DFT results

| formula | space group | functional | ΔHf [eV atom⁻¹] |
|---|---|---|---|
| Zr6RuN4 | Cmcm, orthorhombic | r2SCAN | -1.5 |